DFT results

Task: estimate the r2SCAN+rVV10 result for YbBi2Te4 (R-3m).
Answer: net spin moment 0.00 μ_B/atom

Task: estimate the r2SCAN meta-GGA result for rubidium manganese palladium fluoride (RbMnPdF6) (I-4m2, tetragonal).
Answer: net spin moment 0.00 μ_B/atom